DFT results

Ta5Mo (P4/mmm), (110) surface | DFT-r2SCAN | vacuum work function: 4.79 eV
Ti2Si(312) surface (No. 140) | DFT-r2SCAN | surface energy: 2.35 J/m²
CdBe4Te5 (No. 119), K substituting for Cd | the study of a defect (r²SCAN+rVV10, against HSE06's band edges, with one trapped carrier's self-interaction removed) | ΔHf of the defect at EF = E_VBM + Eg/2 in its most favorable growth limit: 1.41 eV
LiCrTi2N4 (No. 74) | DFT-PBEsol | largest atom-resolved magnetic moment: 1.78 Bohr magnetons | μ0M: 0.00 T | absolute DOS spin polarization at EF: 0.00 % | min(E_non-FM) − EFM: -167 meV per magnetic atom
Ba3Zr2O7 (No. 139), Pd interstitial | DFT-r2SCAN | single-atom palladium binding energy in the host: -3.06 eV | change in cell volume induced by one extra palladium atom: 13.4 Å3 | M_tot(host cell + one Pd atom) − M_tot(host cell): 0.00 Bohr magnetons
double perovskite Ca2FeOsO6 (No. 14) | DFT-r2SCAN | density ρ: 6.18 g/cm³ | formation energy ΔEcp relative to the most competing phases: -38 meV atom⁻¹ | E_coh: 5.64 eV/atom
Y3Tl(30-31) surface (No. 194) | DFT-r2SCAN | vacuum work function: 3.32 eV
Cd2Al2O5 (R3m) | HSE06 with spin-orbit coupling where it matters, at 300 K | n-type DOS effective mass md* at the HSE06 level: 0.32 m_0
Al10Ge2O19 (No. 36) | DFT-r2SCAN | modulus of elasticity in shear: 77 GPa | Young's modulus of elasticity: 200 GPa
Zr16In8CN8 (No. 156), non-spin-polarized | DFT-r2SCAN | density ρ: 7.24 g/cm³ | E_coh: 5.89 eV/atom | DOS at EF: 0.373 per eV per atom
YMoO3 (No. 62), bands: r2scan | constrained RPA (on r²SCAN's bands without spin) | constrained-RPA on-site interaction U for the frontier d manifold: 2.8 eV | constrained-RPA Hund's rule coupling in the frontier d manifold: 0.30 eV | cRPA U/W ratio of the frontier d bands: 1.26 | interionic electron-transfer cost normalised to the hopping-induced spread of the orbitals: 1.84
alpha-MoSi2 | DFT-r2SCAN | lowest antisite pair formation energy: 6.02 eV